Calculated properties

According to DFT-r2SCAN, an In atom (neighbours O at 2.03, 2.14, 2.17, 2.21 and 2.61 Å; H at 1.85 Å; nearest metal In at 3.20 Å; 1.85 Å from the defect) at an O vacancy holding two H (charge 0; as two H on metals; the missing O was bonded to 3 Ga; nearest metals Ga at 1.6 Å, Ga at 2.1 Å, Ga at 2.4 Å, In at 3.3 Å and Ga at 3.4 Å) in amorphous indium gallium oxide with an atomic In:Ga ratio of 1:1 (remark: not checked against measurements; a learned potential made the glass; includes a lasting rearrangement of the glass; with the core hole its sign may differ) has an initial-state In 1s core-level shift (CLS) from the mean In binding energy in the defect-free film of -0.17 eV and an initial-state In 1s core-level binding energy shift relative to the same atom in the defect-free structure of -0.32 eV.